Calculated properties

PBE0@PBE predicts that Ba2CaTeO6 (Fm-3m) has a calculated bandgap of 5.84 eV.
PW91 gives nitinol (TiNi) (P-6m2) (at p = 7.5 GPa) a DOS within ~0.2 eV of EF of 1.261 states/eV per atom and an average vF of 2.416 10⁵ m/s.
GFN1-xTB (tight binding) gives SnSi5 (C2/m) (+1.5% (100) biaxial strain) a strain energy Es of 4.831 meV/atom and an average in-plane stress (σxx + σyy)/2 (tensile > 0) of 2.192 GPa.
GGA-PBE gives TiMoH (Cm) (-3% uniaxial deformation along [001]) a calculated bandgap of 0.00 eV.
GFN1-xTB (tight binding) predicts that Si3Ge5 (Cm) (+1.5% (001) biaxial strain) has a strain energy Es of 4.068 meV/atom and an average in-plane stress (σxx + σyy)/2 (tensile > 0) of 1.820 GPa.
r2SCAN meta-GGA gives ScGe2TaO6 (Fm-3m) (at p = 3 GPa) a calculated bandgap of 1.99 eV.
PET-OMat-S (machine-learned potential) gives TiNiCo2Si2 (P21/c) (strained +1.2% in shear between [100] and [010]) a strain energy Es of 0.467 meV/atom and a stress in shear of 1.050 GPa.
GGA-PBE predicts that Fe4SbAs (P4mm) has a DOS within ~0.2 eV of EF of 0.925 states/eV per atom, a spin polarization near the Fermi level of -42.49 % and a maximum local spin moment of 2.457 μ_B.
GGA-PBEsol gives Ge5C3 (Pmm2) a formation energy per atom of 0.51 eV atom⁻¹.
GGA-PBEsol gives Pd2TeSe3 (P21) (-1.5% (010) biaxial strain) a unit cell dimension a of 6.173 Å, a length of lattice vector b of 6.379 Å, a unit cell dimension c of 6.185 Å, a mass density of 7.875 g cm⁻³, an average nearest-neighbor distance ⟨dNN⟩ of 2.549 Å and a minimum first-shell distance around Pd of 2.512 Å.
GGA-PBE gives HZO (HfZrO4) (Pban) a unit cell dimension a of 5.100 Å, a length of lattice vector b of 5.254 Å, a unit cell dimension c of 5.099 Å, a mass density of 8.111 g cm⁻³, an average nearest-neighbor distance ⟨dNN⟩ of 2.062 Å and a d_min(Zr–any atom) of 2.087 Å.
MACE-MPA-0 (machine-learned potential) predicts that Mg2GeSnO6 (Cc) (+1% (100) biaxial strain) has a volume of 13.4 Å³/atom.
PET-OMAD-S+D3(BJ) (machine-learned potential) gives ZrPCl (P3m1) a C44 of 12.74 GPa and a ν_VRH of 0.235.
DFT-LDA gives Pb2SSe (Amm2) (remark: doubtful: it includes the strain energy of another functional's geometry) a formation energy per atom of -0.50 eV atom⁻¹.
GGA-PBEsol predicts that ZrMoC2 (P4/mmm) (under biaxial strain of +1.5% in the (001) plane, other dimensions fixed) (remark: doubtful) has a strain energy Es of 10.62 meV/atom.
rigid-ion Morse (force field) gives MgZnGe2O6 (R3) (remark: without LO-TO splitting) a highest Γ-point phonon frequency of 865 1/cm.